Simulation summary

Crystal  Symmetry  System  Method  Remark  Result
MnAu7  I4/mmm, tetragonal  -  PBEsol+DMFT  -  largest long-lived d-shell local moment in the paramagnetic state 3.901 μ_B; maximum short-time (τ = 0) d-shell moment 3.970 μ_B
ordered Cs0.5Li0.5Cl  P4/nmm, tetragonal  (001) surface plane, thickness t = 9.4 Å  MS2  doubtful: it includes the strain energy of another functional's geometry  surface formation energy 0.09 J/m^2
Mg2Cd3Zn3S8  Pm, monoclinic  neutral Zn_Cd center (site 1 of 3), 32 atoms per supercell  HISS  -  calculated width of the largest electronic gap close to E_F 3.399 eV; calculated energy gap between occupied and unoccupied states 3.399 eV
M'-YTaO4  P2/c  Rh substituting for Y, 1 in 4  HSE  -  unit-cell edge length a 4.968 angstrom; length of lattice vector b 5.687 angstrom; unit cell dimension c 5.221 angstrom; average distance from the dopant site to its 8 nearest neighbors 2.358 angstrom; relative change in volume per atom 0.127 %
La2Ni3Ge  P-6m2, hexagonal  (11-20) surface plane, thickness t = 8.2 Å  r²SCAN  -  surface formation energy 1.38 J/m^2
Ag2HgSiSe3Te  Cm, monoclinic  (010) surface plane, thickness t = 12.5 Å  HSE  -  calculated bandgap energy 1.59 eV
SnPbSeTe  I-4m2, tetragonal  -  v2-sregTM  -  calculated bandgap energy 0.00 eV
MoNi8  I4/mmm, tetragonal  (100) surface plane, thickness t = 14.9 Å  r²SCAN  doubtful: the cells may be in different spin or electronic states, so their differences needn't come from the stated change  workfunction 4.83 eV
MgPbSnSe3  P3m1  (11-20) surface, 8.3 Å film  mTASK  -  electron affinity χ 2.23 eV
Ta2WS5Se  Cm, monoclinic  2D sheet, 1 ML  rVV10  -  density of states within about 0.2 eV of the Fermi energy 0.611 states/eV per atom
Ba2Ir2AlIn7  P2/m  -  PET-OMat-S (machine-learned potential)  -  formation enthalpy -0.40 eV atom⁻¹
Ru2Cu3Al5  C2/m, monoclinic  -  r2SCAN+SOC  doubtful: it includes the strain energy of another functional's geometry  formation enthalpy -0.42 eV atom⁻¹
Tl3PO4  P63  Si substituting for P, 1 in 4  HSE  -  calculated width of the largest electronic gap close to E_F 3.263 eV; calculated energy gap between occupied and unoccupied states 0.000 eV
Ga3Al2P4As  Cm, monoclinic  -  PBEsol+D3(BJ)  -  calculated bandgap energy 1.15 eV
InGa5Sb6  R3  Se substituting for Sb (site 4 of 4), 1 in 24  r²SCAN  -  unit-cell edge length a 7.585 angstrom; unit cell dimension c 21.57 angstrom; average distance from the dopant site to its 4 nearest neighbors 2.662 angstrom; relative change in volume per atom 0.203 %
Ti3AlC  R-3m, rhombohedral  Cr_Al center, 1-in-7 replacement  PET-OMat-S (machine-learned potential)  -  energy of substitution 2.23 eV
Ba2Ag2NiO2Se2  I4/mmm, tetragonal  As_Se center, 1-in-8 replacement  GGA-PBEsol  doubtful: it relaxed to a cell whose proportions differ from the given one's by over 8%  density of states within about 0.4 eV of the Fermi energy 0.566 states/eV per atom; spin polarisation near the Fermi level -41.12 %; net spin magnetic moment per cell 4.201 μ_B; maximum local spin moment 0.880 μ_B
Ti4Mn16AlGa3  P-43m  -  vdW-DF2  -  spin polarisation near the Fermi level 1.44 %; maximum local spin moment 0.049 μ_B
ordered CdSe0.75Te0.25  R3m, rhombohedral  (11-20) surface plane, thickness t = 10.9 Å  HSE  -  calculated smallest direct gap 1.931 eV
Sc4Co3Cu  P4/mmm, tetragonal  -  PET-OMat-S (machine-learned potential)  -  average volume per atom 15.7 A^3/atom
SmTlSe2  R-3m, rhombohedral  -  PBEsol+SOC  -  density of states within about 0.2 eV of the Fermi energy 2.169 states/eV per atom; maximum local spin moment 5.186 μ_B; largest single-atom μ_orb (magnitude) 1.968 μ_B
Y2CrMnO6  P21/c  neutral Y vacancy, 40-atom cell  r²SCAN  not the ground state  net spin magnetic moment per cell 25 μ_B; maximum local spin moment 3.142 μ_B
Ba3RhC3N3  P6_3/m, hexagonal  (0001) surface plane, thickness t = 8.6 Å  vdW-DF-cx  -  calculated bandgap energy 0.00 eV
Rh2Ag2Cu10TaAl  Fmm2  -  r2SCAN-L  -  density of states within about 0.4 eV of the Fermi energy 0.606 states/eV per atom
Ni2Zn2Ge  P-3m1  (10-10) surface, 3.4 Å film  r²SCAN  doubtful  workfunction 4.46 eV
Zr2Ag2In3Sn  Fmmm, orthorhombic  -  r²SCAN  -  formation enthalpy -0.31 eV atom⁻¹
MgHg2SSe2  Cmc2_1, orthorhombic  (100) surface plane, thickness t = 12.7 Å  PET-OMAD-S (machine-learned potential)  -  surface formation energy 0.17 J/m^2
BaGaAl  P3m1, trigonal  -  r²SCAN  -  unit-cell edge length a 4.471 angstrom; unit cell dimension c 5.201 angstrom
Pd3Se  Cmcm, orthorhombic  Br_Se center, 1-in-8 replacement  PET-OMat-S (machine-learned potential)  -  energy of substitution 1.18 eV
InGa2Al3Sb6  Cm, monoclinic  Ge_Ga center (site 2 of 2), 1-in-6 replacement  r2SCAN+rVV10  doubtful  energy of substitution 1.12 eV
CaIrSn  P31m  -  revTPSS  -  density of states within about 0.4 eV of the Fermi energy 0.487 states/eV per atom
scandium tantalate  P2/m, monoclinic  neutral Ta_Sc center, pure-element reservoirs, 24-atom supercell  optB88-vdW  doubtful: it includes the strain energy of another functional's geometry  E_form 4.36 eV